Computed values

- Zr₅Ge₂Sb₂ (Cmce, no. 64): r2SCAN+rVV10 magnetic moment 0.00 μB per atom
- NaNb₂Te₄ (P3m1, no. 156): r2SCAN+rVV10 (remark: the magnetic order is undecided) magnetic moment 0.05 μB per atom
- LaCrPO₆ (Cc, no. 9): r2SCAN+U (remark: the magnetic order is undecided) magnetic moment 0.22 μB per atom
- Zn₂Sn₂SbAs₃ (C2, no. 5): r2SCAN+rVV10 magnetic moment 0.00 μB per atom
- Y₄C₂F (R-3m, no. 166): hybrid DFT (HSE06) magnetic moment 0.00 μB per atom
- BaRh₂Zn₃ (Cmcm, no. 63): DFT (r2SCAN) magnetic moment 0.00 μB per atom
- CaBiTaO₅ (Pbca, no. 61): hybrid DFT (HSE06) magnetic moment 0.00 μB per atom
- SrAl₄ (I4/mmm, no. 139): DFT (r2SCAN) magnetic moment 0.00 μB per atom